Relaxed structures from a DFT study of these cases:
- solid Pt(C8H8NO)2 (C8H8NO has SMILES CC([O-])=Cc1ccccn1); molecular crystal, hypothetical packing copied from the Pd analogue
- gaseous Pt(C8H8NO)2 (C8H8NO has SMILES CC([O-])=Cc1ccccn1); hypothetical packing copied from the Pd analogue

They can include metastable forms, forms that only their symmetry keeps from distorting, and reference structures, such as a clean host or a free molecule. Many lattices were held, and may come from another functional.

The crystal (Pt(C8H8NO)2), relaxed in rev-vdW-DF2 with the lattice free:
{"group": "P2_1/c", "cell": {"a": 10.118, "b": 5.978, "c": 13.175, "beta": 120.69}, "sites": [["C", "4e", 0.1413, 0.5255, 0.3026], ["C", "4e", 0.1477, 0.2386, 0.5619], ["C", "4e", 0.1994, 0.0524, 0.1167], ["C", "4e", 0.2405, 0.117, 0.5335], ["C", "4e", 0.2963, 0.6352, 0.3538], ["C", "4e", 0.3417, 0.5211, 0.6412], ["C", "4e", 0.4139, 0.5289, 0.3495], ["C", "4e", 0.4359, 0.1104, 0.1133], ["H", "4e", 0.0371, 0.1702, 0.5423], ["H", "4e", 0.0541, 0.6157, 0.2234], ["H", "4e", 0.1041, 0.5304, 0.368], ["H", "4e", 0.1301, 0.549, 0.6412], ["H", "4e", 0.1452, 0.1493, 0.7786], ["H", "4e", 0.2051, 0.5444, 0.9892], ["H", "4e", 0.3868, 0.6816, 0.6849], ["H", "4e", 0.389, 0.1376, 0.81], ["N", "4e", 0.3803, 0.1888, 0.5556], ["O", "4e", 0.303, 0.6672, 0.8995], ["Pt", "2d", 0.5, 0, 0.5]]}

A free molecule (16 C, 16 H, 2 N, 2 O and 1 Pt atoms), relaxed in rev-vdW-DF2:
37
pbc="F F F"
H -4.433 2.275 -3.225
H 4.264 -2.388 3.368
H -3.963 3.088 -0.862
H 2.89 -3.809 1.768
H -3.098 0.36 -4.094
H 3.652 0.012 3.626
H -1.536 -1.263 -3.873
H 2.354 1.813 3.182
H -2.128 2.006 0.412
H 1.085 -2.707 0.469
H -0.148 -3.987 -2.343
H 1.235 -3.073 -2.971
H -0.269 -3.186 -3.937
H 0.317 4.115 1.661
H -0.637 3.46 3.005
H 1.114 3.754 3.224
O 0.103 -1.727 -1.015
O -0.288 1.603 1.171
C -3.656 1.816 -2.612
C 3.442 -1.959 2.792
C -3.397 2.272 -1.312
C 2.691 -2.746 1.908
C -2.914 0.762 -3.096
C 3.109 -0.631 2.932
C -1.243 -1 -2.857
C 1.702 1.308 2.469
C -2.388 1.669 -0.588
C 1.676 -2.147 1.19
C -1.903 0.141 -2.314
C 2.038 -0.051 2.201
C -0.369 -1.856 -2.228
C 0.614 2.021 2.021
N -1.629 0.648 -1.065
N 1.356 -0.831 1.295
C 0.135 -3.094 -2.922
C 0.348 3.419 2.513
Pt -0.129 -0.087 0.109
